Simulation summary

* θ-Al$_2$O$_3$, Vac$_\text{O}$ (q = 0) (on the site with bonds of Al 1.80, Al 1.94, Al 2.00, Al 2.00 Å), charge state 0: RPA+ on HSE06's orbitals (remark: this method missed its lab check) formation energy (against half a free O2 molecule) 7.38 eV
* rock-salt RbCl, Vac$_\text{Cl}$ (q = 0), charge state 0, unpaired electrons: 1: HSE06 hybrid DFT (remark: this method missed its lab check) formation energy (against half a free Cl2 molecule) 4.60 eV